{"formula": "Cu2O", "sg": "Cmce", "case": "element: Cu", "xc": "harmonic phonons in HSE06 (as a correction to r2SCAN's)", "1D u_rms (Cu, 0 K, HSE06) [Å]": 0.05, "1D u_rms (Cu, 298 K, HSE06) [Å]": 0.124}
{"formula": "Cu3S3TeV", "sg": "No. 160", "case": "element: Cu", "xc": "harmonic phonons in HSE06 (as a correction to r2SCAN's)", "1D u_rms (Cu, 0 K, HSE06) [Å]": 0.0505, "1D u_rms (Cu, 298 K, HSE06) [Å]": 0.119}